DFT results

Task: estimate the HSE06 result for the (Al_{Zr} + Al_{Zr}) complex in monoclinic zirconia (charge -1, spin 1/2, about C1 symmetry, nucleus: O with 1 Al at 1.92 Å and 1 Zr at 2.22 Å, with the most spin) (remark: this charge is never the stable one).
Answer: a_iso(¹⁷O) -58.6 MHz, axial component of the ¹⁷O hyperfine tensor, (A∥ − A_iso)/2 -117 MHz, ¹⁷O nuclear quadrupole coupling e²Qq/h -13.0 MHz, η_EFG 0.46, spin-up minus spin-down electron count in the atom's Voronoi cell 0.771 electrons and l = 0 projected spin population in the atom's PAW sphere 0.013 electrons

Q: What does r2SCAN on r2SCAN+rVV10 geometries give for a surface O atom (bonded to H and 2 Ti; level with the adsorbate-free surface's top heavy atom) beside the adsorbed product of the step MeOH → OMe* + H* (MeOH dissociates at a bond to H) on bare rutile-phase TiO2 (110) substrate (θ = 0.87 nm⁻²) (remark: the product may have lower forms)?
A: The Bader atomic charge q(O) in the electronic ground state is -1.26 e and the net Bader charge of the core-ionized oxygen atom, core-hole charge included is -0.79 e.